First-principles data

ordered W2.5Mo0.5Ni [P-4m2, No. 115] was studied in HSE06, where its ΔEf equals 0.25 eV/atom.
Within TM, orthorhombic YFeO3 [Pnma] (remark: doubtful: it includes the strain energy of another functional's geometry) is found to have a ΔEf of -2.56 eV/atom.
MnPd4Cu4 [I4/mmm] was studied in MACE-MPA-0 (machine-learned potential), where its ΔEf equals -0.15 eV/atom.
Within PBEsol, BaGa4Al3 [P4/mmm, No. 123] is found to have a ΔEf of -0.24 eV/atom.
Mn4RhCo3 [I4/mmm, No. 139] was studied in BEEF-vdW (remark: doubtful: it includes the strain energy of another functional's geometry), where its ΔEf equals -0.07 eV/atom.
Within RPA@r2SCAN, Sr2TiNbB8 [Immm] is found to have a ΔEf of -0.43 eV/atom.
Within SevenNet-0 (machine-learned potential), ordered PbSe0.25S0.75 [Cmmm, No. 65] is found to have a ΔEf of -0.55 eV/atom.
Within PBEsol+D3(BJ), ordered In0.5Al0.25Ga0.25S0.25Se0.75 [Pm, No. 6] is found to have a ΔEf of -0.58 eV/atom.
Within SevenNet-0 (machine-learned potential), RuIr8 [I4/mmm, No. 139] is found to have a ΔEf of -0.01 eV/atom.
tristrontium dibismuthide [R-3c, No. 167] was studied in PBEsol+D3(BJ) (remark: doubtful: it includes the strain energy of another functional's geometry), where its ΔEf equals -0.79 eV/atom.
HfZr2PtAuNiAl3 [Imm2, No. 44] was studied in r2SCAN+rVV10, where its ΔEf equals -0.83 eV/atom.
ScTiRu6B [F-43m, No. 216] was studied in PET-MAD-S 1.6 (machine-learned potential), where its ΔEf equals -0.28 eV/atom.
Within r2SCAN, ScPd6Pb2 [P-62m, No. 189] is found to have a ΔEf of -0.46 eV/atom.
Hf2CSe [P63/mmc, No. 194] was studied in r2SCAN-L (remark: doubtful: it includes the strain energy of another functional's geometry), where its ΔEf equals -1.27 eV/atom.
Within r2SCAN+D3(BJ), ZrMoSe4 [Cm, No. 8] is found to have a ΔEf of -1.02 eV/atom.
cubic NaO3Cl was studied in PBEsol, where its ΔEf equals -0.76 eV/atom. As measured, it has a formation enthalpy of -365.8 kJ/mol, or -0.7583 eV/atom (298 K).
V3WRh8 [C2/m, No. 12] was studied in PBEsol (remark: doubtful: it relaxed to a cell whose proportions differ from the given one's by over 8%), where its ΔEf equals -0.27 eV/atom.
Na2LiNb3Rh3In3 [Imm2, No. 44] was studied in r2SCAN, where its ΔEf equals -0.20 eV/atom.
Within r2SCAN, Sc8AgAu3Hg2Al2 [Cm, No. 8] is found to have a ΔEf of -0.61 eV/atom.
Within r2SCAN+rVV10, PbCdI4 [C2/m, No. 12] (remark: doubtful: it includes the strain energy of another functional's geometry) is found to have a ΔEf of -0.96 eV/atom.
Mg2Sn5 [P4/mbm, No. 127] was studied in HSE06 (remark: doubtful: it includes the strain energy of another functional's geometry), where its ΔEf equals 0.00 eV/atom.
CoTi2S4 [C2/m, No. 12] was studied in MACE-MPA-0 (machine-learned potential), where its ΔEf equals -1.15 eV/atom.
Zr2Ta3C5 [I4/mmm, No. 139] was studied in r2SCAN, where its ΔEf equals -0.86 eV/atom.
MgZn6Ga2 [Immm, No. 71] was studied in HSE06 (remark: doubtful: it includes the strain energy of another functional's geometry), where its ΔEf equals 0.04 eV/atom.